DFT results

With r2SCAN, we obtain for Co<sub>Cu</sub> in intermetallic PdCuAl<sub>2</sub> in P4/mmm, tetragonal (1 in 8) (remark: doubtful) an energy of substitution of -0.3 eV.

Calculations on Fe<sub>W</sub> in tungsten tin sulfide WSnS<sub>4</sub> in Cm, monoclinic (1 in 6) with r2SCAN+rVV10 yield a lattice parameter a of 12.11 angstrom, a b-axis lattice constant of 3.360 angstrom, a lattice constant c of 6.196 angstrom, an average distance from the impurity site to the 6 nearest atoms of 2.369 angstrom and a relative change in mean atomic volume of -1.312 %.

With BEEF-vdW, we obtain for intermetallic Sc<sub>2</sub>ZrIn in I4/mmm, tetragonal a density of states N(E) averaged over approximately E<sub>F</sub> ± 0.2 eV of 1.340 states/eV per atom and an average Fermi velocity of 2.181 10⁵ m/s.

With r2SCAN+rVV10, we obtain for SnGeS2Se2 in C2/m a computed band gap of 0.5 eV.

Calculations on Mg2PdNi in P4/mmm with r2SCAN yield a density of states N(E) averaged over approximately E<sub>F</sub> ± 0.4 eV of 0.358 states/eV per atom.

Calculations on intermetallic Ba<sub>8</sub>Mg in I4/mmm, tetragonal with r2SCAN yield a volume of 59 A^3/atom.

Calculations on Sn<sub>Zr</sub> in CdI2-type ZrTe<sub>2</sub> (1 in 9) with r2SCAN yield a density of states N(E) averaged over approximately E<sub>F</sub> ± 0.4 eV of 0.283 states/eV per atom.

With r2SCAN, we obtain for Ti substituting for Hf in HfZrN2 in P-6m2 (1 in 9) a density of states N(E) averaged over approximately E<sub>F</sub> ± 0.4 eV of 0.259 states/eV per atom.

With r2SCAN, we obtain for Ca3La5Se8 in R-3m a lattice parameter a of 8.521 angstrom and a lattice constant c of 21.06 angstrom.

With HSE06, we obtain for RbSnCl<sub>2</sub>I(001) in P2<sub>1</sub>/m, monoclinic (8.2 Å film) a surface energy per unit area of 0.0 J/m2.

With PBEsol, we obtain for Sc<sub>Hf</sub> in hafnium silicide Hf<sub>2</sub>Si in I4/mcm, tetragonal (1 in 16) a density of states N(E) averaged over approximately E<sub>F</sub> ± 0.4 eV of 0.547 states/eV per atom.

Calculations on the (11-20) surface of CoPd3 in R-3m (6.7 Å film) with PBEsol yield an avg. NN distance r<sub>NN</sub> of 2.506 angstrom, a slab thickness between the outermost nuclei of 5.333 angstrom and a smallest interatomic separation of 2.308 angstrom.